Compound  Space group  System  Functional  Remark  Result
C13H10N4O5  C2  +1.5% biaxial strain in the (010) plane  HSE06+D3  -  calculated smallest direct gap 3.094 eV; energy difference ΔE with respect to the unstrained lattice 0.089 meV/atom; mean in-plane stress σ_∥ (positive = tensile) 0.463 GPa
Sb2S7  P-1  -3% biaxial strain in the (001) plane, other dimensions held  PBE0  -  calculated smallest direct gap 2.665 eV
trigonal SrCaMgH6 (strontium calcium magnesium hydride)  P3m1  -  AM05  -  calculated smallest direct gap 2.925 eV
Sr3TiPbO7  I4mm  -  HSE06  -  calculated smallest direct gap 3.326 eV; hole effective mass (harmonic mean over directions) 0.520 m_0
monoclinic Cd3Al2P4 (cadmium aluminum phosphide)  C2/c  -  r²SCAN+rVV10  -  calculated smallest direct gap 1.392 eV
monoclinic C6H9N3S2  P2_1  biaxially strained by +2.4% in the (001) plane, cell otherwise fixed  HSE12  -  calculated smallest direct gap 3.303 eV; hole effective mass (harmonic mean over directions) 3.164 m_0
trigonal S2Se2Te2W3  P3m1  P = 1 GPa  evGW@r²SCAN  doubtful: the step to a band edge, which was taken from another method's bands, may not hold here  calculated smallest direct gap 2.141 eV
monoclinic Tl2PbZn2S4 (thallium lead zinc sulfide)  C2/m  -  r2SCAN  -  calculated smallest direct gap 1.880 eV